{"compound": "tetragonal bismuth oxide iodide", "method": "r²SCAN0", "highest phonon at Γ with LO-TO splitting [cm⁻¹]": 526}